DFT results

formula, symmetry, theory, ΔE_mix vs. R-3m Bi2Te3 and R-3m Sb2Te3 [meV/atom]
BiSbTe3, P2/m, DFT-LDA, 2.318